Simulation summary

## Ti2MoGe6 (space group C222, orthorhombic), (001) slab, film 20.1 angstroms in thickness
LDA results
density of states within about 0.2 eV of the Fermi level: 0.570 states/eV per atom

## MoPtNi2 (space group I4/mmm, tetragonal), (100) slab, film 3.7 angstroms in thickness
mBEEF results
density of states within about 0.2 eV of the Fermi level: 1.432 states/eV per atom

## Mg4AgCu (space group I422, tetragonal), (100) slab, film 13.0 angstroms in thickness
HISS results
density of states within about 0.2 eV of the Fermi level: 0.379 states/eV per atom

## Mg3Ga (space group Pm-3m, cubic), (311) slab, film 11.7 angstroms in thickness
r2SCAN results
density of states within about 0.2 eV of the Fermi level: 0.385 states/eV per atom

## Mg7In2 (space group P-31m), (11-20) surface, 8.3 Å film
PBEsol+D3(BJ) results
remark: doubtful: the cells may differ in a second way, such as a distortion that only some of them made, so their differences needn't come from the stated change
density of states within about 0.2 eV of the Fermi level: 0.360 states/eV per atom

## Fe2Co3Ga (space group P-3m1, trigonal), (10-10) slab, film 6.9 angstroms in thickness
LDA results
density of states within about 0.2 eV of the Fermi level: 0.849 states/eV per atom
largest spin moment on one atom: 2.923 μB

## Ta3In (space group P4/mmm, tetragonal), (110) slab, film 7.2 angstroms in thickness
HSE06 results
density of states within about 0.2 eV of the Fermi level: 0.631 states/eV per atom

## Pd13Si2 (space group P-1, triclinic), (010) slab, film 12.0 angstroms in thickness
PBEsol results
density of states within about 0.2 eV of the Fermi level: 0.839 states/eV per atom

## LaPd2SbP (space group P4/nmm, tetragonal)
LDA results
remark: doubtful
density of states within about 0.2 eV of the Fermi level: 0.366 states/eV per atom

## Nb4Pt (space group Fmmm, orthorhombic), (100) slab, film 6.9 angstroms in thickness
mBEEF results
density of states within about 0.2 eV of the Fermi level: 1.344 states/eV per atom

## CoPt (space group P4/nmm)
HSE06 results
remark: doubtful: the cells may be in different spin or electronic states, so their differences needn't come from the stated change
density of states within about 0.2 eV of the Fermi level: 0.659 states/eV per atom
spin polarisation near the Fermi level: -66.39 %
largest spin moment on one atom: 2.280 μB
measured: CoPt (CuAuI type, P4/mmm): ordered moment = 1.6 μB (for Co, atomically ordered)

## WMo2ReSe8 (space group Pm, monoclinic), isolated sheet, thickness 1 layer
rVV10 results
density of states within about 0.2 eV of the Fermi level: 0.558 states/eV per atom